Simulation summary

Formula & Space group & Theory & Remark & Result \\
\hline
Fe2Sn & Cmmm & PET-OMat-S (machine-learned potential) & doubtful: it relaxed to a cell whose proportions differ from the given one's by over 8% & ΔHf 0.27 eV per atom \\
SnPbTeSe & Cm & DFT-PBE & - & D_calc 7.021 g cm⁻³; mean nearest-neighbour distance 3.067 angstrom; length of lattice vector a 7.740 angstrom; length of lattice vector b 4.465 angstrom; lattice constant c 14.80 angstrom; β (conventional cell) 99.98 ° \\